* rutile tin(IV) oxide, point defect Bi_Sn, charge 0, spin 1/2, about D2h symmetry, nucleus: Sn with 6 O at 2.06 to 2.07 Å, 4.75 Å from the atom with the most spin, mean of 4 alike: DFT-HSE06 (remark: the isotropic part lacks core polarization) a_iso(¹¹⁹Sn) -35.9 MHz, anisotropic ¹¹⁹Sn hyperfine coupling constant b (A∥ = a + 2b) -0.18 MHz